First-principles data

crystal	space group	case	theory	remark	result	experiment
cubic Rh3Ta	Pm-3m	same cell size and shape as TaCo3	DFT-PBE	-	average nearest-neighbor distance 2.568 angstrom; average nearest-neighbor distance at the 12-coordinate Rh site 2.568 angstrom	-
Sc3Ga5BAl3N12	P31m	-3% biaxial strain in the (10-10) plane	DFT-PBEsol	without LO-TO splitting	highest optical phonon frequency at Γ 846 cm-1	-
trigonal Cd3SeTe2	P3m1	-	PET-OMAD-S (machine-learned potential)	-	formation energy -0.43 eV per atom	-
hexagonal ordered Hf0.5Zr0.5N	P-6m2	-	MS2	-	electronic density of states near the Fermi level (within about 0.2 eV) 0.256 states/eV per atom	-
orthorhombic CoF4Ni	Cmmm	-	DFT-PBE	-	maximum spin magnetic moment on a single atom 2.571 μ_B	-
orthorhombic HfNb3O8	Cmmm	+1.6% strain along [100], no Poisson relaxation	DFT-PBEsol	-	electronic density of states near the Fermi level (within about 0.4 eV) 0.550 states/eV per atom; energy relative to the unstrained structure 4.174 meV atom⁻¹; axial stress under uniaxial loading (tensile positive) 7.413 GPa	-
monoclinic ordered Cs0.5Rb0.5Ga3	Cm	-	SevenNet-l3i5 (machine-learned potential)	-	bulk modulus 28 GPa	-
C38-type manganese aluminum germanide	-	uniaxial strain ∥ [001]: -3%	WC	-	net magnetic moment μ 0.54 Bohr magnetons per atom	unstrained MnAlGe (Cu2Sb type, P4/nmm): saturation moment per atom 0.567 μB
trigonal ordered Sn0.25Si0.75O2	P3m1	-	DFT (LDA)	-	calculated direct gap Eg,dir 3.152 eV	-
hexagonal HSeY	P-6m2	uniaxial strain ∥ [11-20]: +1.2%	HSE06@PBE	-	calculated energy gap 2.23 eV	-
monoclinic Al3O6Y	C2/m	-	DFT (LDA)	-	calculated direct gap Eg,dir 4.315 eV	-
thortveitite-type copper pyroarsenate	-	-	PBE+D3	not the ground state	maximum spin magnetic moment on a single atom 0.729 μ_B	-